1. Al3GaO6 [Cm], neutral Al vacancy (site 1 of 3), 30-atom cell: r2SCAN+D3(BJ)-ATM total magnetic moment per cell 3 μB, largest single-site spin moment (m_max) 0.639 μB
2. alpha-Li₂O, Zn substituting for Li, 1 in 16: PBE+D3 (remark: doubtful) total magnetic moment per cell 0.000 μB, largest single-site spin moment (m_max) 0.000 μB